Calculated properties

Formula  Space group  Case  Method  Remark  Result
V2SnMoO8  #71  -  WC  -  electronic DOS in a window of about ±0.4 eV centered on the Fermi energy 0.474 states/eV per atom; spin polarization near the Fermi level 80.62 %; largest local magnetic moment (spin contribution) 1.277 μB
ordered W0.5Mo0.5Ru3  #187  point defect Ag_Ru (site 1 of 2), 16.7% Ag  WC  -  electronic DOS in a window of about ±0.4 eV centered on the Fermi energy 0.787 states/eV per atom
Ag2CuSn  Pmm2  Au substituting for Ag (site 1 of 3), 25% Au  revPBE  -  electronic DOS in a window of about ±0.4 eV centered on the Fermi energy 0.284 states/eV per atom
FePd4  #166  point defect Cr_Fe, 25% Cr  AM05  -  electronic DOS in a window of about ±0.4 eV centered on the Fermi energy 1.330 states/eV per atom; spin polarization near the Fermi level -1.87 %; total spin magnetic moment of the cell 13.06 μB; largest local magnetic moment (spin contribution) 2.993 μB
YNi2B2C  #139  neutral point defect V_Ni, 30-atom cell  PBEsol  -  electronic DOS in a window of about ±0.4 eV centered on the Fermi energy 0.379 states/eV per atom
Ga2NAs  #160  point defect C_N, 1 in 7  MS2  -  electronic DOS in a window of about ±0.4 eV centered on the Fermi energy 0.120 states/eV per atom
Au5Sb  #155  point defect Bi_Sb, 1 in 4  LDA  -  electronic DOS in a window of about ±0.4 eV centered on the Fermi energy 0.289 states/eV per atom
ZrCo3B2  #191  -  WC  -  electronic DOS in a window of about ±0.4 eV centered on the Fermi energy 0.573 states/eV per atom
Al2In2Sb3N  Cmm2  -  PBE  doubtful  electronic DOS in a window of about ±0.4 eV centered on the Fermi energy 0.268 states/eV per atom
Ti2CN  #166  point defect P_N, 25% P  LDA  -  electronic DOS in a window of about ±0.4 eV centered on the Fermi energy 0.354 states/eV per atom
Pd2AuAg  #10  point defect Cd_Pd (next to 2 Ag, 4 Au and 6 Pd), 1 in 16  PBEsol  -  electronic DOS in a window of about ±0.4 eV centered on the Fermi energy 0.514 states/eV per atom
Pa2SO3  Pn-3m  -  LDA  -  electronic DOS in a window of about ±0.4 eV centered on the Fermi energy 1.223 states/eV per atom
NbMoS4  -  2D form  PBEsol  -  electronic DOS in a window of about ±0.4 eV centered on the Fermi energy 0.455 states/eV per atom
ordered NbW0.5Mo0.5  #10  point defect Sc_Nb, 25% Sc  AM05  -  electronic DOS in a window of about ±0.4 eV centered on the Fermi energy 0.951 states/eV per atom
CsCl-type RuSi  #221  point defect As_Si, 1 in 16  PBEsol  -  electronic DOS in a window of about ±0.4 eV centered on the Fermi energy 0.195 states/eV per atom
TiTaNbC3  #107  neutral point defect V_C (next to 1 Nb, 4 Ta and 1 Ti), 30-atom cell  LDA  -  electronic DOS in a window of about ±0.4 eV centered on the Fermi energy 0.308 states/eV per atom